TaGe2 [P3212], Li substituting for Ge, 1 in 18; DFT (PBEsol); density of states within about 0.4 eV of the Fermi level: 0.301 states/eV per atom